{"compound": "Bi3O7Ta", "space_group": "No. 2", "method": "r2SCAN", "remark": "has imaginary modes", "most imaginary phonon frequency [cm^-1]": -10, "phonon cut-off frequency ν_max [cm^-1]": 835}
{"compound": "AuIrSe2", "space_group": "No. 166", "method": "r2SCAN", "remark": "has imaginary modes", "most imaginary phonon frequency [cm^-1]": -10, "phonon cut-off frequency ν_max [cm^-1]": 284}
{"compound": "ZnAu2O4", "space_group": "I41/a", "method": "r2SCAN", "remark": "has imaginary modes", "most imaginary phonon frequency [cm^-1]": -15, "phonon cut-off frequency ν_max [cm^-1]": 671, "highest longitudinal-optic mode frequency at the Brillouin zone centre [cm^-1]": 671}
{"compound": "MgO8V4", "space_group": "No. 5", "method": "r2SCAN+U", "remark": "has imaginary modes", "most imaginary phonon frequency [cm^-1]": -137, "phonon cut-off frequency ν_max [cm^-1]": 721, "highest longitudinal-optic mode frequency at the Brillouin zone centre [cm^-1]": 721}
{"compound": "Br6DyLiRb2", "space_group": "No. 225", "method": "r2SCAN+rVV10", "remark": "has imaginary modes", "most imaginary phonon frequency [cm^-1]": -30, "phonon cut-off frequency ν_max [cm^-1]": 271, "highest longitudinal-optic mode frequency at the Brillouin zone centre [cm^-1]": 269}
{"compound": "AgF6Pt", "space_group": "No. 15", "method": "r2SCAN", "remark": "has imaginary modes", "most imaginary phonon frequency [cm^-1]": -28}
{"compound": "AgCaS3Y", "space_group": "No. 12", "method": "r2SCAN", "remark": "has imaginary modes", "most imaginary phonon frequency [cm^-1]": -28, "phonon cut-off frequency ν_max [cm^-1]": 335, "highest longitudinal-optic mode frequency at the Brillouin zone centre [cm^-1]": 335}
{"compound": "double perovskite Cl6Cs2LaNa", "method": "r2SCAN+rVV10", "remark": "has imaginary modes", "most imaginary phonon frequency [cm^-1]": -31, "phonon cut-off frequency ν_max [cm^-1]": 296, "highest longitudinal-optic mode frequency at the Brillouin zone centre [cm^-1]": 295}